Simulation summary

Within r2SCAN, CaSrGe2(010) surface (Pmc21, orthorhombic) (SrGe-terminated, with CaGe beneath) is found to have a tensile surface stress τ averaged over in-plane directions of 0.4 N/m.

N on Se's site in ScSbSe3 (R3m) (site 3a at 0 0 0.38) was studied in r²SCAN+rVV10 with HSE06 band edges, where its acceptor ionization energy (−/0) equals 0.01 eV and its transition level ε(−/0) measured down from the CBM equals 1.23 eV.

Within r2SCAN, a neutral W vacancy in TaW7 (R-3m) (site 18h at 0.17 0.83 0.46, W-rich) is found to have an unrelaxed E_form of 4.28 eV and a total magnetic moment change ΔM of 0.0 Bohr magnetons.

Within r²SCAN+rVV10 with HSE06 band edges, Al vacancy in K3Al2As3 (P21/m) (remark: further charges may be stable) is found to have an unpaired-electron count n_unp at a net charge of +1 of 0.00, an unpaired-electron count n_unp at a net charge of -1 of 0.00, an unpaired-electron count n_unp at a net charge of -2 of 1 and an unpaired-electron count n_unp at a net charge of -3 of 0.00.

Within HSE06, the (101) surface of Ba2CaO2F2 (I4/mmm) (ending in half a plane of CaO over F, from the bulk band edges) is found to have an electron affinity of 0.1 eV.

filled skutterudite SnCo4Sb12(211) surface (terminated by 2 Sb, with Sb beneath) was studied in r2SCAN, where its vacuum work function equals 4.7 eV.

Within r2SCAN, Sc2SrS4(101) surface (Pnma, orthorhombic) (S-terminated, with ScS, S and S beneath, from the bulk band edges) is found to have an ionisation energy of 6.5 eV.

Dilute Y_Fe in CuAl2-type Fe2B was studied in r2SCAN, where its enthalpy of solution at saturation equals 4.11 eV, its volume difference relative to the pure host equals 14.1 Å³ per solute atom and its impurity moment μ_imp equals -0.1 Bohr magnetons.